First-principles data

bare Mo(110) surface, reaction SiMe3(NEt2) → SiMe3* + NEt2* (SiMe3(NEt2) = (diethylamino)trimethylsilane), A = 1.12 nm² per cell
functional: optB88-vdW//r2SCAN+rVV10
remark: not checked against measurements
ΔE, separated reactants → adsorbed products: -2.20 eV

reaction Ru(CH2CHCHCH2)(PhEt)* + O* → Ru(cyclo[C(CHCH3)CHCHCHCHCH])(CH2CHCHCH2)* + OH* on Ru(10-11), PhEt: ethylbenzene
functional: RPBE//rev-vdW-DF2
remark: this method puts whole depositions too far uphill; a bond is so stretched that an adsorbate may be little more than its pieces
ΔE_rxn (species adsorbed separately): 0.20 eV